Compound; Symmetry; Method; Remark; Enthalpy of mixing ΔH_mix from the C2/c end members YWO4 and YMoO4 [meV per atom]
monoclinic Y2MoWO8; C2; LDA; doubtful: it includes the strain energy of another functional's geometry; 0.381